Calculated properties

r2SCAN+rVV10 predicts that the etch step *RuOCl + *Cl → RuOCl2(g) (the Ru is an adatom, and takes Cl from the terrace) on Ru(10$\bar{1}$0) with a terrace Cl density of 1.1 per nm² (0.92 nm² surface cell) (remark: r2SCAN+rVV10's magnetism here may be an artefact; the open-shell product is less sure) has a ZPE(separated products) − ZPE(reactants) of -0.04 eV.
HISS predicts that interstitial O near the interface of amorphous HfO2 on amorphous Al2O3 (3.2 Å into the amorphous HfO2 from interface 2, bonded to 1 Al + 1 Hf + 1 O at charge +2, bonded to 1 Al + 2 Hf at charge -2) (remark: one site in one model; a metastable level in HSE06; its depth differs with its charge; the same calculation in HSE06 missed its lab check) has a (-1/-2) charge transition level above the VBM of amorphous HfO$_2$ of 1.86 eV.
r2SCAN+rVV10//rev-vdW-DF2 gives the elementary step SiH$_2$I$_2$* → SiHI$_2$* + H* on NbSi$_2$(10$\bar{1}$2) (Si termination) with N(CH$_3$)$_2$ pre-adsorbed at 3.9 per nm² (surface cell area 1.53 nm²) (remark: not checked against measurements; an adsorbed state may be short-lived; it may split as it lands; the surface itself rearranges; a bond is so stretched that an adsorbate may be little more than its pieces; the layer rearranges into a higher form than its reference, and a lower one may exist) an energy change of the surface reaction, each species adsorbed on its own of -0.79 eV.
HSE06 on r2SCAN geometries predicts that an O atom (bonded to 1 In and 2 Ga; 2.83 Å from the defect) at an O vacancy holding one H (charge -1; as H on metal; the missing O was bonded to 3 In and 1 Zn; nearest metals In at 2.0 Å, Zn at 2.2 Å, In at 2.3 Å, In at 2.3 Å and Ga at 3.0 Å) in amorphous In-Ga-Zn-O (In:Ga:Zn = 3:1:1) (remark: such values missed their lab check; a learned potential made the glass; it may ionize in a larger cell; metals trap two of the electrons, and in HSE06 such forms are almost never as stable as charge +1; includes a lasting rearrangement of the glass) has a ¹⁷O quadrupolar coupling constant C_Q of 4.64 MHz.
RPBE predicts that CoSi in P213 (B20 structure, in shear on (001) along [110], other stresses relaxed) (remark: not checked against measurements) has an engineering shear strain γ at the ideal shear strength of 24.5 %.
HSE06 on r2SCAN+rVV10 geometries gives polar orthorhombic (Pca21) ZrO2 with La on 3.12% of the cation sites and H on 1.56% of the anion sites (stress-free, one quasi-random Zr31LaO63H cell, lowest unconstrained path found for polarization reversal in 32 formula units) (remark: not checked against measurements; its saddle is one of uniform reversal) a polarization switching barrier of 40.5 meV per formula unit.
RPBE gives one Zn adatom at the A step of Ni(111), the step with a square microfacet an energy at the lower step edge relative to the terrace of -0.582 eV.
r²SCAN gives Ir interstitial in a-SiBCN with 8% H (q = +1, midgap Fermi level, mean over the most stable site in each supercell) (remark: not checked against measurements; the glass is a bond-switching model; the guest binds to a flaw of the glass in some cells; an electronic state is unsure; the glass settled further in some cells) a heat of solution relative to bulk Ir of 0.41 eV and a solution energy (atomic Ir reference) of -6.70 eV.
rev-vdW-DF2 predicts that the bond-breaking step that turns adsorbed Hf(NH$_3$)Br into adsorbed Hf(NH$_3$) plus bromine adatom on Hf/N-terminated HfN(100) has a TS Hf···Br distance (bond cleavage) of 3.59 Å, an imaginary frequency of the transition state (magnitude, rigid slab) of 37 cm-1, a Bader charge on the adsorbate in the transition state (net) of -0.21 e and a zero-point vibrational energy correction to the forward reaction barrier of 0.00 eV.
r²SCAN predicts that a substitutional B impurity at the Ga site next to a substitutional Cd impurity at the Ga site in wurtzite GaN in P6$_3$mc (charge -1, C1 symmetry, local vibrational mode: the 2nd highest of 7) (remark: may lie within the host's longitudinal optical band) has a ¹¹B→¹⁰B isotope shift of the harmonic frequency for the defect's B atom of 10.1 cm-1.
RPBE//r2SCAN+rVV10 predicts that the reaction O-H* + SiCl4 → O-SiCl3* + HCl (first ligand exchange) on hydroxylated wurtzite-phase ZnO(0001) surface, with 5.6 bridging OH per nm² (1.08 nm² supercell) (remark: not checked against measurements; the polar slab has an unscreened field) has an energy of adsorption of the unreacted species (exothermic taken as negative) of -0.29 eV and a reaction energy from separated reactants to separated products at the most favorable site found of -0.46 eV.
LC-ωPBE-D3(BJ)/SMD//B3LYP-D4 gives the aqueous cleavage of the Si-O bond of Si(OH)3-OC2H5 (a cluster model of deposited SiO2) by HF with H3O⁺ (associative reaction path, 1 M etchant as a preformed complex, 3 added explicit waters) (remark: this method missed its lab check) a reactant-complex free energy at 25 °C, referenced to the free reactants of 24.9 kJ mol⁻¹, a Gibbs energy change at 25 °C on going from the separated reactants to transition state 1 (Si-F formation accompanied by 3 H transfers) of 64.7 kJ mol⁻¹, a Gibbs free energy change for forming the intermediate adduct from the separated reactants at 25 °C of 14.6 kJ mol⁻¹, a Gibbs free energy of TS2 (Si–O bond cleavage) relative to the separated reactants at 25 °C of 22.5 kJ mol⁻¹ and a Gibbs free energy of the product complex relative to the separated reactants at 25 °C of 0.7 kJ mol⁻¹.
HISS + one-dimensional multiphonon theory with HSE06 coupling predicts that a substitutional Al atom next to a substitutional Al atom in diamond cubic Si (M$_{tot}$ = 1 μ_B at q = -1, M$_{tot}$ = 0 μ_B at q = -2) (remark: the pair isn't bound at some charges; other routes probably dominate; such values missed their lab check badly, and real capture can be far faster) has a direct NMP electron capture cross section, 300 K, charge state -1 of 5.1e-21 cm².
B3LYP-D4/C-PCM predicts that the transition state in the aqueous cleavage of the Si-C bond of Si(OH)3-C6H5 (a cluster model of a low-k film, as made or after a plasma) by water (3 further explicit waters, in pure water, direct path with no adduct; at this point: Si-O forms, Si-C breaks and 4 H transfers) has a Si–C distance to the leaving group of 2.141 Å, an imag. freq. (abs. value) of 1012 cm-1, a bond-forming Si–O distance of 1.765 Å and an angle of the bond being formed to the leaving-group bond of 178 degrees.
rev-vdW-DF2 gives the reaction (CH3)2NNH2* → N(CH3)2* + NH2* on Mo(110) precovered with 3.6 PF3 per nm² (1.12 nm² cell) (remark: this method missed its lab check on clean surfaces' barriers) a barrier height from the adsorbed reactant to the transition state of 0.44 eV and an E$_{TS}$(covered) − E$_{TS}$(clean), both relative to the gas phase of -0.34 eV.
binary-encounter-Bethe (BEB) theory on G0W0 levels//ωB97X-D3(BJ) gives gaseous GaF2(NH2) (name: amidodifluorogallium) (remark: this method missed its lab check) a maximum total electron-impact ionization cross section of 7.66 Å².
r²SCAN gives a Zn atom (bonded to 5 O; 3.80 Å from the defect) at interstitial H (charge +1; as a hydroxyl; nearest metals Zn at 2.5 Å, Ga at 2.5 Å, Ga at 2.6 Å, Zn at 2.6 Å and Ga at 2.7 Å) in amorphous In-Ga-Zn oxide (In:Ga:Zn = 1:4:1) (remark: such values missed their lab check; a learned potential made the glass; the sign means little, as η is near 1) a ⁶⁷Zn NQCC (C_Q) of 10.6 MHz and a quadrupolar asymmetry parameter η$_Q$ of 0.92.
transition-state theory on HSE06-D3(BJ)//r2SCAN+rVV10 gives the reaction O-H* + O-Sn(NMe2)3* → (O)2Sn(NMe2)2* + HNMe2 (later ligand exchange; following O-H* + Sn(NMe2)4 → O-Sn(NMe2)3* + HNMe2; the grafted Sn is bonded to two O of the surface) on monoclinic HfO$_2$($\bar{1}$11) with hydroxyl coverages of 2.3 OH/nm² (terminal) and 2.3 OH/nm² (bridging) (1.31 nm² surface cell) (remark: r2SCAN+rVV10 missed its lab check on barriers; the products lie above the transition state) a common logarithm of the reaction rate constant over the barrier (s⁻¹) at T = 100 °C of -3.6, a common logarithm of the reaction rate constant over the barrier (s⁻¹) at T = 200 °C of -0.2, a common logarithm of the reaction rate constant over the barrier (s⁻¹) at T = 300 °C of 2.0 and a common logarithm of the reaction rate constant over the barrier (s⁻¹) at T = 400 °C of 3.5.
r2SCAN with HSE06 band edges predicts that an interstitial K atom in Al$_7$BN$_8$ in Cm (alloy with ordered site occupancies) (remark: a lower state may be missing; the guest may have taken a host atom's site; the carriers may be the host's own; such peaks were too low in GaN) has a PL peak position for radiative hole capture by the 0 charge state of 2.12 eV.
r2SCAN molecular dynamics predicts that the O PKA in InGaZnO$_4$ (layered, Ga/Zn-ordered structure, axes b < a < c, bonded to 3 In and 1 Zn, 182-atom cell at 0 K, kicked along [-0.12 -1 0.98], 48° from pointing at a bonded neighbour, on a line that passes 0.6 Å from the Ga atom 4.5 Å ahead, one trajectory after a recoil of 15.7 eV) (remark: may be off, as a trajectory didn't conserve energy well) has a t(E$_{pot}$,max) of 38.9 fs, a recoil atom displacement at peak potential energy of 3.09 Å, a Ga–Ga distance of closest approach in the simulation cell of 2.78 Å, a shortest Ga-In interatomic distance in the supercell during the trajectory of 3.23 Å, a shortest Ga-O interatomic distance in the supercell during the trajectory of 1.70 Å and a shortest Ga-Zn interatomic distance in the supercell during the trajectory of 2.90 Å.
r2SCAN with half a core hole predicts that an O atom (neighbours Ga at 1.84 Å (which has 4 O), Ga at 1.84 Å (4 O), Zn at 1.99 Å (4 O)) in amorphous In-Ga-Zn-O (In:Ga:Zn = 1:3:2) (quenched sample no. 8, free of defects, convolved with a 1 eV broadening function, energies calibrated on the observed peak of ZnO) (remark: not checked against measurements; a learned potential made the glass) has an O K-edge XANES peak height (absolute cross section, peak 1 of 3) of 1.00 Mb, an oxygen K-edge photoabsorption cross section at peak 2 of 3 of 1.12 Mb and an O K-edge XANES peak cross-section (peak 3 of 3) of 0.46 Mb.
HSE06 on r2SCAN geometries predicts that an O atom (bonded to 2 In and 2 Zn at 1.95 to 2.24 Å) in amorphous In-Ga-Zn-O (In:Ga:Zn = 2:1:3) (non-defective cell, melt-quench realization 3) (remark: such values missed their lab check; a learned potential made the glass) has a ¹⁷O quadrupolar coupling constant C_Q of 2.24 MHz.
optB88-vdW//rev-vdW-DF2 predicts that HF adsorbate on the Si-terminated (011) surface of IrSi (axis setting b < a < c) precovered with 5.1 F atoms per nm² (surface cell area 1.57 nm²) (remark: the same calculation in rev-vdW-DF2 missed its lab check on clean surfaces) has an adsorbate binding energy (negative = attractive) of -0.37 eV and a ΔE$_{ads}$ relative to the clean surface (positive = weaker adsorption) of -0.04 eV.
HSE06 ΔSCF on r2SCAN+rVV10 geometries gives a C atom (in COS; bonded to O and S, and to C of the surface) of reacted COS (turned into C2H3OS (with CH3 from the slab, on Si)) on silylated SiO$_2$ (α-cristobalite, (101) face) with 2.4 –OSi(CH₃)₃ and 2.4 residual OH per nm² (adsorbate coverage of 0.61 per nm²) (remark: not checked against measurements; one of several forms of this termination; other products may be lower; less sure, as electrons probably drifted into a level that the hole pulls down) a XPS chemical shift of C 1s vs. C bonded to O and S in the free COS molecule of -2.83 eV.